First-principles data

| crystal | system | functional | remark | harmonic wavenumber [cm-1] |
|---|---|---|---|---|
| α-cristobalite SiO2(101) with 4.9 single silanols per nm² | gain peak (mostly the O-H stretch of weakly hydrogen-bonded OH bonded to Si; the higher in wavenumber of 2 such) in the infrared difference spectrum (after less before, reacting groups only, field normal to the surface, 20 cm-1 line width) of the step Hf-O-H* + AlMe3 → Hf-O-AlMe2* + CH4 (earlier: HfCl4 binds at O-H and loses Cl as HCl, then H2O replaces the grafted group's Cl with OH, releasing HCl (three times)), 1.6 nm² cell | r²SCAN+rVV10 | such values missed their lab check in r2SCAN+rVV10; the product may have lower forms | 3769 |